1. MgLi2GeS4 [I-42m], on the lattice of MgLi2SnS4: HSE06 hybrid DFT calculated bandgap 3.60 eV
2. trigonal TiCo₂IrSi₅ [P3m1, No. 156], (0001)-plane biaxial strain: +0.5%: rSCAN calculated bandgap 0.00 eV